LAK on r2SCAN geometries run on amorphous Ga2O3, Ga atom (neighbours O at 1.86, 1.90, 1.92, 1.97 and 1.99 Å; nearest metal Ga at 2.95 Å; 3.68 Å from the defect) at an O vacancy holding one H (charge 0; as H on metal; the missing O was bonded to 3 Ga; nearest metals Ga at 1.9 Å, Ga at 2.2 Å, Ga at 2.3 Å, Ga at 3.0 Å and Ga at 3.5 Å) (remark: not checked against measurements; a learned potential made the glass; the isotropic part lacks core polarization; this form is never the stable one in HSE06) finished: isotropic ⁶⁹Ga hyperfine coupling = 32.7 MHz, principal ⁶⁹Ga hyperfine value (smallest in size) = 30.2 MHz, principal ⁶⁹Ga hyperfine value (middle in size) = 30.9 MHz, principal ⁶⁹Ga hyperfine value (largest in size) = 37.0 MHz
r2SCAN run on amorphous Ga-Zn oxide (Ga:Zn = 1:5), Ga atom (neighbours O at 1.85, 1.86 and 1.88 Å; nearest metal Zn at 2.89 Å; 1.75 Å from the defect) with the most spin in its sphere at an O vacancy with one H 2.4 Å away (charge 0; as H on metal; the missing O was bonded to 1 Ga and 3 Zn; the metals nearest to the vacant site are Ga at 1.7 Å, Zn at 2.1 Å, Zn at 2.1 Å, Zn at 2.5 Å and Ga at 3.2 Å) (remark: not checked against measurements; a learned potential made the glass; this method's Ga and In couplings were 30 to 70% too small in two measured radicals; the isotropic part lacks core polarization; this form is never the stable one in HSE06) finished: isotropic ⁶⁹Ga hyperfine coupling = 2161 MHz, principal ⁶⁹Ga hyperfine value (smallest in size) = 2087 MHz, principal ⁶⁹Ga hyperfine value (middle in size) = 2089 MHz, principal ⁶⁹Ga hyperfine value (largest in size) = 2308 MHz
HSE06 on r2SCAN geometries run on low-density amorphous InGaZnO4 (5.24 g/cm³), Ga atom (neighbours O at 1.82, 1.83 and 1.92 Å; nearest metal Zn at 2.85 Å; 1.75 Å from the defect) with the most spin in its sphere at an O vacancy holding one H (charge 0; as H on metal; the missing O was bonded to 1 In, 1 Ga and 1 Zn; nearest metals In at 1.5 Å, Ga at 1.8 Å, Zn at 2.2 Å, Zn at 3.4 Å and Zn at 3.5 Å) (remark: not checked against measurements; a learned potential made the glass; this method's Ga and In couplings were 30 to 70% too small in two measured radicals; the isotropic part lacks core polarization; this form is never the stable one in HSE06) finished: isotropic ⁶⁹Ga hyperfine coupling = 1392 MHz, principal ⁶⁹Ga hyperfine value (smallest in size) = 1337 MHz, principal ⁶⁹Ga hyperfine value (middle in size) = 1341 MHz, principal ⁶⁹Ga hyperfine value (largest in size) = 1499 MHz
r2SCAN run on non-crystalline In–Ga–Zn oxide with [In]:[Ga]:[Zn] = 2:1:1, Ga atom (neighbours O at 1.81, 1.84 and 1.92 Å; H at 1.57 Å; nearest metal Zn at 3.03 Å; 1.57 Å from the defect) at an O vacancy with one H 2.4 Å away (charge 0; as H on metal; the missing O was bonded to 1 In and 2 Ga; the metals nearest to the vacant site are In at 1.8 Å, In at 2.4 Å, Ga at 2.6 Å, Zn at 3.0 Å and Ga at 3.5 Å) (remark: not checked against measurements; a learned potential made the glass; this method's Ga and In couplings were 30 to 70% too small in two measured radicals; the isotropic part lacks core polarization; this form is never the stable one in HSE06) finished: isotropic ⁶⁹Ga hyperfine coupling = 33.2 MHz, principal ⁶⁹Ga hyperfine value (smallest in size) = 28.8 MHz, principal ⁶⁹Ga hyperfine value (middle in size) = 29.0 MHz, principal ⁶⁹Ga hyperfine value (largest in size) = 41.9 MHz
r2SCAN run on amorphous Ga-Zn mixed oxide with a molar Ga-to-Zn ratio of 1:1, Ga atom (neighbours O at 1.83, 1.84, 1.85 and 1.86 Å; nearest metal Ga at 2.99 Å; 4.79 Å from the defect) at an O vacancy holding one H (charge 0; as H on metal; the missing O was bonded to 1 Ga and 3 Zn; nearest metals Zn at 1.8 Å, Ga at 1.9 Å, Zn at 1.9 Å, Zn at 2.0 Å and Zn at 3.7 Å) (remark: not checked against measurements; a learned potential made the glass; it may ionize in a larger cell; this method's Ga and In couplings were 30 to 70% too small in two measured radicals; the isotropic part lacks core polarization; this form is never the stable one in HSE06) finished: isotropic ⁶⁹Ga hyperfine coupling = 83.7 MHz, principal ⁶⁹Ga hyperfine value (smallest in size) = 81.2 MHz, principal ⁶⁹Ga hyperfine value (middle in size) = 81.6 MHz, principal ⁶⁹Ga hyperfine value (largest in size) = 88.3 MHz
HSE06 on r2SCAN geometries run on amorphous In-Ga oxide (In:Ga = 1:2), Ga atom (neighbours O at 1.82, 1.86, 1.88 and 1.89 Å; nearest metal Ga at 3.04 Å; 2.93 Å from the defect) at an O vacancy with one H 3.7 Å away (charge 0; as H on metal; the missing O was bonded to 3 Ga; the metals nearest to the vacant site are Ga at 1.7 Å, In at 2.2 Å, In at 2.3 Å, In at 3.0 Å and Ga at 3.4 Å) (remark: not checked against measurements; a learned potential made the glass; this method's Ga and In couplings were 30 to 70% too small in two measured radicals; the isotropic part lacks core polarization; this form is never the stable one in HSE06) finished: isotropic ⁶⁹Ga hyperfine coupling = 90.0 MHz, principal ⁶⁹Ga hyperfine value (smallest in size) = 86.0 MHz, principal ⁶⁹Ga hyperfine value (middle in size) = 86.0 MHz, principal ⁶⁹Ga hyperfine value (largest in size) = 96.0 MHz
r2SCAN run on non-crystalline In–Ga–Zn oxide with [In]:[Ga]:[Zn] = 1:3:6, Ga atom (neighbours O at 1.83, 1.87, 1.88 and 1.93 Å; nearest metal Ga at 2.93 Å; 4.08 Å from the defect) at an O vacancy holding one H (charge 0; as H on metal; the missing O was bonded to 1 Ga and 3 Zn; nearest metals Zn at 1.8 Å, Zn at 2.0 Å, Ga at 2.2 Å, Zn at 2.5 Å and Zn at 3.2 Å) (remark: not checked against measurements; a learned potential made the glass; this method's Ga and In couplings were 30 to 70% too small in two measured radicals; the isotropic part lacks core polarization; this form is never the stable one in HSE06) finished: isotropic ⁶⁹Ga hyperfine coupling = 173 MHz, principal ⁶⁹Ga hyperfine value (smallest in size) = 164 MHz, principal ⁶⁹Ga hyperfine value (middle in size) = 164 MHz, principal ⁶⁹Ga hyperfine value (largest in size) = 191 MHz
r2SCAN run on amorphous Ga-Zn oxide (Ga:Zn = 5:1), Ga atom (neighbours O at 1.78, 1.86, 1.89 and 1.95 Å; nearest metal Zn at 3.11 Å; 4.55 Å from the defect) at an O vacancy (charge +1; the missing O was bonded to 3 Ga; nearest metals Ga at 1.5 Å, Ga at 1.7 Å, Ga at 3.0 Å, Ga at 3.2 Å and Ga at 3.6 Å) (remark: not checked against measurements; a learned potential made the glass; this method's Ga and In couplings were 30 to 70% too small in two measured radicals; the isotropic part lacks core polarization; this form is never the stable one in HSE06) finished: isotropic ⁶⁹Ga hyperfine coupling = 26.9 MHz, principal ⁶⁹Ga hyperfine value (smallest in size) = 24.9 MHz, principal ⁶⁹Ga hyperfine value (middle in size) = 25.1 MHz, principal ⁶⁹Ga hyperfine value (largest in size) = 30.8 MHz
LAK on r2SCAN geometries run on non-crystalline In–Ga–Zn oxide with [In]:[Ga]:[Zn] = 1:3:2, metal with the most spin at an O vacancy holding one H (charge 0; with one electron trapped on metals) (remark: not checked against measurements; a learned potential made the glass; the isotropic part lacks core polarization; such forms are almost never the stable ones; some sites may ionize in a larger cell; some sites have a separate and much higher structure than the next lower charge's) finished: isotropic ⁶⁹Ga hyperfine coupling (mean over 17 sites where that is Ga) = 2243 MHz, isotropic ⁶⁹Ga hyperfine coupling (lowest of 17 sites where that is Ga) = 567 MHz, isotropic ⁶⁹Ga hyperfine coupling (highest of 17 sites where that is Ga) = 4061 MHz, scatter (1σ) of the isotropic ⁶⁹Ga hyperfine coupling (over 17 sites where that is Ga) = 989 MHz
HSE06 on r2SCAN geometries run on non-crystalline In–Ga–Zn oxide with [In]:[Ga]:[Zn] = 1:4:1, Ga atom (neighbours O at 1.85, 1.88 and 1.90 Å; H at 2.07 Å; nearest metal Ga at 2.92 Å; 1.83 Å from the defect) with the most spin in its sphere at an O vacancy holding one H (charge 0; as H on metal; the missing O was bonded to 2 Ga and 1 Zn; nearest metals Ga at 1.8 Å, Ga at 1.9 Å, Zn at 2.1 Å, Zn at 3.5 Å and In at 3.7 Å) (remark: not checked against measurements; a learned potential made the glass; it may ionize in a larger cell; this method's Ga and In couplings were 30 to 70% too small in two measured radicals; the isotropic part lacks core polarization; this form is never the stable one in HSE06) finished: isotropic ⁶⁹Ga hyperfine coupling = 2840 MHz, principal ⁶⁹Ga hyperfine value (smallest in size) = 2772 MHz, principal ⁶⁹Ga hyperfine value (middle in size) = 2775 MHz, principal ⁶⁹Ga hyperfine value (largest in size) = 2971 MHz
HSE06 on r2SCAN geometries run on amorphous In-Ga mixed oxide with a molar In-to-Ga ratio of 1:1, Ga atom (neighbours O at 1.84, 1.84 and 1.91 Å; H at 1.61 Å; nearest metal Ga at 3.20 Å; 1.61 Å from the defect) at an O vacancy holding one H (charge 0; as H on metal; the missing O was bonded to 1 In and 2 Ga; nearest metals Ga at 1.8 Å, In at 2.1 Å, Ga at 2.8 Å, In at 3.5 Å and Ga at 3.7 Å) (remark: not checked against measurements; a learned potential made the glass; it may ionize in a larger cell; this method's Ga and In couplings were 30 to 70% too small in two measured radicals; the isotropic part lacks core polarization; this form is never the stable one in HSE06) finished: isotropic ⁶⁹Ga hyperfine coupling = 31.2 MHz, principal ⁶⁹Ga hyperfine value (smallest in size) = 26.4 MHz, principal ⁶⁹Ga hyperfine value (middle in size) = 26.8 MHz, principal ⁶⁹Ga hyperfine value (largest in size) = 40.4 MHz
LAK on r2SCAN geometries run on non-crystalline In–Ga–Zn oxide with [In]:[Ga]:[Zn] = 3:1:2, Ga atom (neighbours O at 1.85, 1.87 and 1.89 Å; nearest metal Zn at 2.89 Å; 1.78 Å from the defect) with the most spin in its sphere at an O vacancy with one H 3.6 Å away (charge 0; as H on metal; the missing O was bonded to 3 In and 1 Ga; the metals nearest to the vacant site are Zn at 1.7 Å, Ga at 1.8 Å, In at 2.5 Å, Zn at 2.9 Å and Zn at 3.5 Å) (remark: not checked against measurements; a learned potential made the glass; the isotropic part lacks core polarization; this form is never the stable one in HSE06) finished: isotropic ⁶⁹Ga hyperfine coupling = 1592 MHz, principal ⁶⁹Ga hyperfine value (smallest in size) = 1525 MHz, principal ⁶⁹Ga hyperfine value (middle in size) = 1527 MHz, principal ⁶⁹Ga hyperfine value (largest in size) = 1726 MHz
LAK on r2SCAN geometries run on non-crystalline In–Ga–Zn oxide with [In]:[Ga]:[Zn] = 3:1:1, Ga atom (neighbours O at 1.84, 1.90 and 1.91 Å; nearest metal In at 3.03 Å; 1.87 Å from the defect) with the most spin in its sphere at an O vacancy with one H 2.2 Å away (charge 0; as H on metal; the missing O was bonded to 2 In and 1 Ga; the metals nearest to the vacant site are In at 1.7 Å, Ga at 1.9 Å, In at 2.9 Å, Zn at 3.2 Å and In at 3.4 Å) (remark: not checked against measurements; a learned potential made the glass; it may ionize in a larger cell; the isotropic part lacks core polarization; this form is never the stable one in HSE06) finished: isotropic ⁶⁹Ga hyperfine coupling = 1203 MHz, principal ⁶⁹Ga hyperfine value (smallest in size) = 1152 MHz, principal ⁶⁹Ga hyperfine value (middle in size) = 1154 MHz, principal ⁶⁹Ga hyperfine value (largest in size) = 1304 MHz
LAK on r2SCAN geometries run on non-crystalline In–Ga–Zn oxide with [In]:[Ga]:[Zn] = 4:1:1, Ga atom (neighbours O at 1.81, 1.85 and 1.87 Å; nearest metal Zn at 2.67 Å; 1.96 Å from the defect) with the most spin in its sphere at an O vacancy (charge +1; the missing O was bonded to 2 In, 1 Ga and 1 Zn; nearest metals Zn at 1.9 Å, Ga at 2.0 Å, In at 2.5 Å, In at 2.7 Å and Ga at 3.2 Å) (remark: not checked against measurements; a learned potential made the glass; the structure isn't a minimum in HSE06; the isotropic part lacks core polarization; this form is never the stable one in HSE06) finished: isotropic ⁶⁹Ga hyperfine coupling = 1203 MHz, principal ⁶⁹Ga hyperfine value (smallest in size) = 1130 MHz, principal ⁶⁹Ga hyperfine value (middle in size) = 1132 MHz, principal ⁶⁹Ga hyperfine value (largest in size) = 1347 MHz